formula & symmetry & case & theory & remark & result \\
\hline
Mg$_3$Y$_3$Ag$_2$Zn & P31m & $\mathrm{Zn_{Ag}}$ (q = 0) center, 27-atom supercell & HSE06 hybrid DFT & - & density of states within about 0.4 eV of the Fermi level 0.594 states/eV per atom \\
K$_4$W$_2$OCl$_{10}$ & I4/mmm & $\mathrm{V_{K}}$ (q = 0) center (10-fold site), 34-atom supercell & r2SCAN meta-GGA & - & density of states within about 0.4 eV of the Fermi level 0.627 states/eV per atom \\
Ti$_3$S$_4$Se$_2$ & P3m1 & $\mathrm{P_{Se}}$ center (site 2 of 2), 1 of 8 replaced & HISS & - & density of states within about 0.4 eV of the Fermi level 0.096 states/eV per atom \\
ScCoP & Pnma & neutral H interstitial, 24-atom cell & DFT-LDA & - & density of states within about 0.4 eV of the Fermi level 0.659 states/eV per atom \\
UAl$_2$ & Fd$\bar{3}$m & $\mathrm{Sr_{U}}$ center, 1 of 8 replaced & DFT-LDA & - & density of states within about 0.4 eV of the Fermi level 1.798 states/eV per atom; spin polarisation near the Fermi level 39.90 %; largest spin moment on one atom 1.863 μB \\
CoNb$_3$S$_6$ & P6$_3$22 & $\mathrm{Sb_{Nb}}$ center (site 1 of 2), 1 of 12 replaced & HSEsol & doubtful: a missing or small moment may come from starting with too little spin, or none & density of states within about 0.4 eV of the Fermi level 0.241 states/eV per atom \\
ZrNb$_3$Al$_2$C$_2$ & P3m1 & $\mathrm{B_{C}}$ center (next to 3 Nb and 3 Zr), 1 of 8 replaced & HSE06 hybrid DFT & - & density of states within about 0.4 eV of the Fermi level 0.284 states/eV per atom \\
CoNi$_2$AgAl$_4$ & P4/mmm & - & HSE06 hybrid DFT & - & density of states within about 0.4 eV of the Fermi level 0.214 states/eV per atom; spin polarisation near the Fermi level -16.86 %; largest spin moment on one atom 1.425 μB \\
Sn$_3$Ge$_7$ & Imm2 & $\mathrm{V_{Sn}}$ (q = 0) center (site 3 of 3), 30-atom supercell & HSE06 hybrid DFT & - & density of states within about 0.4 eV of the Fermi level 0.219 states/eV per atom \\
In$_3$Se & R$\bar{3}$m & $\mathrm{I_{Se}}$ center, 1 of 7 replaced & PBEsol+D3(BJ) & - & density of states within about 0.4 eV of the Fermi level 0.406 states/eV per atom \\
Hf$_2$TiMoN$_2$ & Amm2 & - & r2SCAN meta-GGA & - & density of states within about 0.4 eV of the Fermi level 0.500 states/eV per atom \\
L12 PdCu$_3$ & Pm$\bar{3}$m & - & SOGGA & - & density of states within about 0.4 eV of the Fermi level 0.406 states/eV per atom \\
Hf2IrAl3 & P63/mmc & Pd substituting for Ir, 1 in 6 & r2SCAN meta-GGA & - & density of states within about 0.4 eV of the Fermi level 0.741 states/eV per atom \\
FeIr$_3$Rh$_{12}$ & P4/mmm & $\mathrm{Ag_{Rh}}$ center (site 1 of 5), with 8.33% silver & vdW-DF & - & density of states within about 0.4 eV of the Fermi level 1.250 states/eV per atom; spin polarisation near the Fermi level -1.58 %; net spin moment of the cell 3.762 μB; largest spin moment on one atom 3.106 μB \\
Sc$_3$IrO$_7$ & C222$_1$ & $\mathrm{V_{O}}$ (q = 0) center (site 4 of 5), 44-atom supercell & r2SCAN meta-GGA & not the ground state; doubtful: the average over energy may be far from the value at the Fermi level itself, and can even change the other way & density of states within about 0.4 eV of the Fermi level 0.155 states/eV per atom; spin polarisation near the Fermi level -78.99 % \\
Ti3VO6 & Pm & - & r2SCAN meta-GGA & doubtful: it relaxed to a cell whose proportions differ from the given one's by over 8% & density of states within about 0.4 eV of the Fermi level 0.347 states/eV per atom; spin polarisation near the Fermi level -17.41 %; largest spin moment on one atom 1.890 μB \\
GeSi$_7$ & R$\bar{3}$m & $\mathrm{As_{Si}}$ center (next to 6 Si), 1 of 28 replaced & GFN1-xTB (tight binding) & - & density of states within about 0.4 eV of the Fermi level 0.709 states/eV per atom \\
Ti$_3$Mo$_2$Si$_3$C$_8$ & P3m1 & $\mathrm{Al_{Si}}$ center (site 1 of 3), with 16.7% aluminum & mBEEF & - & density of states within about 0.4 eV of the Fermi level 0.324 states/eV per atom \\
Ba$_2$GaAl$_4$Si$_3$ & P$\bar{4}$m2 & $\mathrm{V_{Al}}$ (q = 0) center (site 3 of 3), 40-atom supercell & r2SCAN+SOC & - & density of states within about 0.4 eV of the Fermi level 0.278 states/eV per atom \\
Ca2Cu4AlGe3 & C222 & Ag substituting for Cu (site 3 of 3), 1 in 12 & DFT (PBEsol) & - & density of states within about 0.4 eV of the Fermi level 0.387 states/eV per atom \\
Rh$_3$Bi$_2$S$_2$ & R$\bar{3}$m & - & DFT (PBEsol) & - & density of states within about 0.4 eV of the Fermi level 0.503 states/eV per atom \\
Y4PtAl3 & Pmm2 & Ga substituting for Pt, 1 in 4 & r2SCAN+SOC & - & density of states within about 0.4 eV of the Fermi level 0.777 states/eV per atom \\
Pt$_4$GeSi & P4/mmm & - & HSE06 hybrid DFT & - & density of states within about 0.4 eV of the Fermi level 0.219 states/eV per atom \\
NiHg$_4$ & Im$\bar{3}$m & $\mathrm{N_{i}}$ (q = 0) center, 25-atom supercell & r2SCAN+SOC & - & density of states within about 0.4 eV of the Fermi level 0.325 states/eV per atom \\